At the PET-MAD-S 1.6 (machine-learned potential) level, Au2CuSn3 (P63/mcm) (+2% biaxial strain in the (0001) plane) shows an energy relative to the unstrained cell of 6.377 meV/atom and a mean in-plane stress, positive in tension of 2.228 GPa.

According to MACE-MPA-0 (machine-learned potential), Hf2Zr2C3N (R3m) (+0.75% uniaxial deformation along [0001]) has an energy relative to the unstrained cell of 0.978 meV/atom and a uniaxial stress, positive in tension of 3.302 GPa.

According to GFN1-xTB (tight binding), 3C-silicon carbide (F-43m) (+1.2% uniaxial deformation along [001]) has an energy relative to the unstrained cell of 1.243 meV/atom and a uniaxial stress, positive in tension of 2.956 GPa.

According to MACE-MPA-0+D3(BJ) (machine-learned potential), Ga2AlP3 (P3m1) ((0001) in-plane biaxial strain of +1.2%) has an energy relative to the unstrained cell of 3.321 meV/atom and a mean in-plane stress, positive in tension of 2.170 GPa.